DFT results

Q: What does LAK give for MnP-type nickel monosilicide?
A: The DOS at the Fermi level is 0.220 states/eV per atom.

Q: What does SevenNet-l3i5 (machine-learned potential) give for GaAlNSb (P3m1)?
A: The atomic volume is 18.8 Å^3/atom.

Q: What does GGA-PBEsol give for tetragonal Zn3Mn2Li3 (P4mm)?
A: The magnetic moment per atom is 0.90 Bohr magnetons per atom.

Q: What does GGA-PBEsol give for monoclinic Pd2PtTiSi4 (Pm) (+2.25% [010]/[001] shear strain)?
A: The density of states within about 0.2 eV of the Fermi energy is 0.503 states/eV per atom, the elastic strain energy is 1.707 meV atom⁻¹ and the shear component of the stress tensor is 1.648 GPa.

Task: estimate the PET-OMat-S (machine-learned potential) result for tetragonal SnTaBa2O6 (P4/mmm) (+1.2% (100) biaxial strain).
Answer: atomic volume 15.3 Å^3/atom

Q: What does GGA-PBE give for trigonal WNb2TaC2 (P3m1) (P3m1-type order, 10% pairs of dissimilar atoms)?
A: The formation energy is -0.46 eV per atom.

Q: What does GW (G0W0 from PBE) give for monoclinic Si2GeO6 (C2) (under uniaxial strain of +1% in the [010] direction)?
A: The calculated minimum vertical band gap is 7.990 eV.

Q: What does r²SCAN give for rhombohedral Co12TaTi3 (R-3m)?
A: The density of states within about 0.4 eV of the Fermi energy is 0.966 states/eV per atom.

Task: estimate the GGA-PBE result for orthorhombic TaVSi2 (Pmmm) (at 5 GPa).
Answer: density of states within about 0.2 eV of the Fermi energy 0.566 states/eV per atom

Q: What does GFN1-xTB (tight binding) give for fluorite-type cobalt disilicide (Fm-3m) (under uniaxial strain of -3% in the [110] direction)?
A: The frequency of the lowest Γ-point optical mode (negative values denote imaginary frequencies) is 297.7 cm^-1.

Task: estimate the HSE result for a 2D form of titanium(III) bromide (TiBr3) (lattice fixed to that of TiCl3).
Answer: magnetic moment per atom 0.25 Bohr magnetons per atom

Task: estimate the HSE06@PBE result for monoclinic ordered In0.75Ga0.25Se (Pm) (under uniaxial strain of -2.4% in the [100] direction).
Answer: calculated band gap 1.11 eV